First-principles data

We ran r2SCAN with HSE06's shift on 73In$_{2}$O$_{3}$-27Ga$_{2}$O$_{3}$ glass (mol%) (remark: a learned potential made the glass) and found that its n (λ = 633 nm) is 2.080.